{"formula": "As4O2Se3S", "sg": "Cm", "xc": "rev-vdW-DF2", "mean electron mass [m_e]": 0.36}
{"formula": "monoclinic KSnFI₂", "sg": "P2₁/m, no. 11", "case": "nanosheet, 1 layer thick", "xc": "DFT (LDA)", "mean electron mass [m_e]": 0.40}
{"formula": "Sc3InN4", "sg": "C2/c", "xc": "DFT (PBEsol)", "mean electron mass [m_e]": 0.40}
{"formula": "monoclinic Ge₂BiSb₃Te₈", "sg": "Pm, no. 6", "xc": "r2SCAN+rVV10", "mean electron mass [m_e]": 0.10}
{"formula": "Cs4Li4SeS3", "sg": "Cm", "xc": "DFT (r2SCAN)", "mean electron mass [m_e]": 0.37}
{"formula": "monoclinic ZrHf₂SeS₅", "sg": "Cm, no. 8", "xc": "rev-vdW-DF2", "remark": "doubtful", "mean electron mass [m_e]": 0.57}
{"formula": "orthorhombic Ca₂MgPAs", "sg": "Cmc2₁, no. 36", "xc": "DFT (r2SCAN)", "mean electron mass [m_e]": 0.38}
{"formula": "triclinic In₂AlGa₃As₄Sb₂", "sg": "P1, no. 1", "xc": "TASK", "mean electron mass [m_e]": 0.07}
{"formula": "monoclinic CsFeI₂Br", "sg": "C2/m, no. 12", "xc": "HISS", "remark": "doubtful: it relaxed to a cell whose proportions differ from the given one's by over 8%", "mean electron mass [m_e]": 1.70}
{"formula": "LiNbO3-type magnesium titanate", "sg": "R3c, no. 161", "xc": "PBEsol+U", "mean electron mass [m_e]": 1.83}
{"formula": "monoclinic CuSe₂Cl", "sg": "P2₁/c, no. 14", "case": "nanosheet, 1 layer thick", "xc": "HSE06+D3(BJ)", "mean electron mass [m_e]": 1.10}
{"formula": "monoclinic ordered Al₀.₅Ga₀.₅GeSe", "sg": "P2/m, no. 10", "xc": "TASK", "mean electron mass [m_e]": 0.51}
{"formula": "monoclinic ordered Ba₀.₅Sr₀.₅Tl₂O₂", "sg": "P2/m, no. 10", "xc": "vdW-DF3-opt1", "mean electron mass [m_e]": 0.27}
{"formula": "tetragonal NaAlSe₂", "sg": "I4̄2d, no. 122", "xc": "DFT (PBEsol)", "mean electron mass [m_e]": 0.21}
{"formula": "monoclinic AgSbO₂", "sg": "P2₁/m, no. 11", "xc": "DFT (PBEsol)", "mean electron mass [m_e]": 0.59}
{"formula": "monoclinic ScSbO₄", "sg": "P2₁/c, no. 14", "xc": "r2SCAN+D3(BJ)", "mean electron mass [m_e]": 0.48}